Calculated properties

formula  system  functional  remark  result
vitreous InGaZnO₄  reaction Zn-O + NH3 → Zn-NH2 + H-O of one molecule with one Zn-O bond, Zn–O scission at a site chosen as representative, 1.97 Å bond, target Zn bound to 5 O, leaving-group O shared by 1 Zn and 3 In at 92°, 115° and 139° to the cleaved bond  transition-state theory on r2SCAN+rVV10  not checked against measurements; a learned potential made the glass; other bonds change too; may be several orders of magnitude too high; the search is unsure in glasses with a metal; includes the molecule's move from another atom, where it may react more easily; the attacked bond doesn't fully break; no tunnelling or back reaction  log₁₀ k (k in s⁻¹, from the reactant complex, 25 °C) -18.0
inward diffusion of P at the Al-terminated Al3Ti(110) surface  1.4 P atoms/nm², from its most stable site on the surface to that up to 2.15 Å deep  r2SCAN+rVV10 + harmonic transition-state theory on rescaled rev-vdW-DF2 geometries and vibrations  not checked against measurements; the saddle leads to a state with a displaced host atom  log₁₀(k/s⁻¹) at 200 °C -9.0; log₁₀(k/s⁻¹) at 300 °C -5.2; log₁₀(k/s⁻¹) at 400 °C -2.5
outward diffusion of H at the Mo/Si-terminated tetragonal MoSi2(110) surface  the most weakly bound atom of an adsorbed layer of 9.3 H atoms/nm² (5 per cell), with the others left on the surface, from its most stable site 2.15 to 4.3 Å deep to that up to 2.15 Å deep, no tunneling  rev-vdW-DF2 + harmonic transition-state theory  not checked against measurements  log₁₀(k/s⁻¹) at 200 °C 8.4; log₁₀(k/s⁻¹) at 300 °C 9.2; log₁₀(k/s⁻¹) at 400 °C 9.8
gas-phase reaction Al(CH3)Cl2 → AlCl + CH3Cl  -  transition-state theory on ωB97M(2)//PBE0-D3(BJ) with Lindemann falloff  the same calculation in ωB97M-V missed its lab check on main-group rates; the program warned about an electronic state  log10 of the rate coefficient in s⁻¹ at 300 °C with N₂ as bath gas at 100 Pa -26.6